r²SCAN+rVV10 run on wurtzite InAs [P63mc] finished: crystallographic density D_x = 5.60 g/cm^3, energy above the convex hull of competing phases = 7 meV/atom, cohesive energy of the solid = 3.21 eV per atom [experimental value: InAs (F-43m): density = 5.68 g/cm³ (300 K), cohesive energy = 145 kcal/mol]
DFT-r2SCAN run on TaV2C2 [R-3m], (01-18) surface finished: work function φ = 3.76 eV